DFT results

Task: estimate the DFT (r2SCAN) result for an O atom (bonded to 3 In and 1 Zn at 2.00 to 2.22 Å) in a-InGaZnO (In:Ga:Zn = 3:2:1) (quenched structure 5, no defects) (remark: such values missed their lab check; a learned potential made the glass).
Answer: ¹⁷O quadrupole coupling C_Q (eQV_zz/h) 1.00 MHz and asymmetry ηQ of the quadrupole coupling tensor 0.45

Task: estimate the DD-PBE0 on HSE06 geometries result for the titanium-zirconium pair (Ti_Hf–Zr_Hf) in monoclinic HfO2 (charge +1, spin 1/2, about C1 symmetry, nucleus: Ti with 7 O at 1.88 to 2.24 Å, part of the defect, 2.06 Å from the atom with the most spin) (remark: transition-metal guests' couplings missed their lab check; much of the isotropic part may be the PAW potential's error; the orbital term is left out, and may be large).
Answer: ⁴⁷Ti isotropic hyperfine coupling constant 3.17 MHz

Q: What does DD-PBE0 on r2SCAN geometries give for an Nb atom dissolved interstitially in amorphous Si3N4 (EF at midgap) (remark: not checked against measurements; a learned potential made the glass; the guest binds to a flaw of the glass in some cells)?
A: The most stable charge state is 1 e.

Q: What does r2SCAN+rVV10 give for the reaction F* + BF2* → BF3 (ligand's removal by a reducing agent's fragment; following BF3 → BF2* + F*; the grafted B is bonded to three Ta of the surface) on bare Ta(110) (1.23 nm² cell) (remark: not checked against measurements)?
A: The activation barrier is 0.78 eV and the Ea,rev (from adsorbed products) is 0.07 eV.

Q: What does DD-r2SCAN give for arsenic incorporated on the gallium sublattice (As_Ga) in β-Ga2O3 in C2/m (4-fold O-coordinated Ga site, mean distance 1.84 Å, total magnetic moment 0 μB for q = +2 and 1 μB for q = +1) (remark: one charge is never the lowest (negative U); such values missed their lab check)?
A: The Franck–Condon energy EFC in final charge state +2, from the ground-state geometry of initial charge state +1 is 2.37 eV, the Huang–Rhys S of the final charge state +2 after a vertical transition at the geometry of charge state +1 is 49, the 1D effective phonon energy ħΩ, charge +2, +2/+1 CCD is 46 meV and the 1D effective phonon energy ħΩ, charge +1, +2/+1 CCD is 45 meV.

Q: What does RPBE//rev-vdW-DF2 give for HCOOH* → HCO* + OH* on CO-precovered Ru(10-15) (8.9 CO/nm²) (periodic surface cell of 1.35 square nanometres) (remark: the barrier may be too high, as the path starts above the reactants' lowest state; the layer rearranges into a higher form than its reference, and a lower one may exist; the search may have missed a lower arrangement of the layer; any barrier to entering the layer is left out)?
A: The transition-state energy relative to the gas-phase reactant is 1.85 eV.

Task: estimate the r2SCAN+rVV10 result for Cs adatom on free-standing single-layer 1H-MoS2 with a 21.8° tilt boundary of 5- and 7-fold rings containing S-S bonds (remark: not checked against measurements).
Answer: through-sheet diffusion barrier from where the atom lands 10.14 eV

Q: What does rev-vdW-DF2//r2SCAN+rVV10 give for the reaction O-H* + AlMe3 → O-AlMe2* + CH4 (first ligand exchange) on hydroxylated rutile SnO2(110), with 4.7 terminal OH and 4.7 bridging OH per nm² (1.29 nm² cell) (remark: r2SCAN+rVV10 missed its lab check on barriers; other bonds change too; sensitive to the slab's thickness)?
A: The Ea (relative to the adsorbed state) is 0.10 eV, the TS energy vs. separated reactants is -0.97 eV, the Ea,rev (from adsorbed products) is 1.91 eV and the overall energy barrier including desorption (largest rise from any state to a later one) is 0.18 eV.

Q: What does RPBE ΔSCF on r2SCAN+rVV10 geometries give for an O atom (bonded to C; O-C 1.14 Å; one of 2 alike) of intact adsorbed Co2(CO)8 on clean Cu(111) (surface coverage 1.14 nm⁻²) (remark: not checked against measurements; at best metastable, as a reacted form is lower; a charge-transfer final state, so the main line may lie higher)?
A: The ΔEB(O 1s) + Φ(adsorbate-free surface), relative to the average over 6 O bonded to C in gaseous Co2(CO)8 is -1.95 eV.

Task: estimate the DFT (r2SCAN) result for an O atom (bonded to 1 In and 2 Ga at 1.84 to 2.14 Å) in indium gallium oxide (amorphous, 1 In per 2 Ga) (quenched structure 4, no defects) (remark: such values missed their lab check; a learned potential made the glass).
Answer: ¹⁷O quadrupole coupling C_Q (eQV_zz/h) 5.23 MHz and asymmetry ηQ of the quadrupole coupling tensor 0.23

Task: estimate the RPBE on r2SCAN geometries result for vacancy-mediated vanadium diffusion in WC in P-6m2 (substitutional on the W site, paired with V_W) (remark: the same calculation in r2SCAN missed its lab check).
Answer: extrinsic diffusion activation energy (fixed vacancy concentration) 3.43 eV

Task: estimate the LAK with a full core hole on r2SCAN geometries result for an O atom (neighbours Ga at 1.82 Å (which has 4 O), Ga at 1.86 Å (4 O), Zn at 1.98 Å (4 O)) in amorphous In-Ga-Zn oxide (In:Ga:Zn = 1:1:2) (defect-free, quenched sample 8, 1 eV broadening, energy scale calibrated to ZnO's measured peak) (remark: such values missed their lab check; a learned potential made the glass).
Answer: oxygen K-edge XAS onset (0.25 Mb cross-section threshold) 532.70 eV, spectral centroid Ec of the oxygen K-edge absorption in the range 528 to 548 eV 538.52 eV and oxygen K-shell absorption peak energy Ep (only peak) 535.2 eV